Calculated properties

crystal  space group  theory  remark  energy relative to the composition-weighted average of BaSrAg2Sb2 and BaSrAg2As2 in their P-3m1 forms [meV/atom]
monoclinic Ag2SrBaSbAs  C2/m, No. 12  AM05  doubtful: it includes the strain energy of another functional's geometry  9.311
monoclinic Ag4Sr2Ba2SbAs3  Cm, No. 8  r2SCAN  -  9.085